| compound | symmetry | theory | result |
|---|---|---|---|
| orthorhombic Ti2Cr4Si5 | Ibam, #72 | r²SCAN | EFG V_zz (Ti) -1.66 ×10²¹ V/m²; (V_xx − V_yy)/V_zz at the Ti site 0.53; Ti quadrupolar coupling magnitude 9.89 MHz; frequency of the uppermost Ti NQR line 2.06 MHz |
| monoclinic C7H15NaO7Te | P21, #4 | r²SCAN+rVV10 | Te 5s orbital occupancy per atom 1.4; Te 5s-band center vs. VBM (occupied states) -8.45 eV; Te 5p orbital occupancy per atom 2.3; Te 5p-band center vs. VBM (occupied states) -3.49 eV |